We ran r²SCAN on La2NbO5 (No. 83) (remark: the magnetic order is undecided) and found that its largest atomic moment is 0.27 μB, its magnetisation is 0.02 T, its size of the spin polarisation at Fermi level is 78 % and its lead of parallel spins over the best other order is -3 meV per magnetic atom.

When CaMgCoNi3 (No. 160) is calculated with PBEsol (remark: the magnetic order is undecided), the largest atomic moment is 1.42 μB, the magnetisation is 0.33 T, the size of the spin polarisation at Fermi level is 57 % and the lead of parallel spins over the best other order is 3 meV per magnetic atom.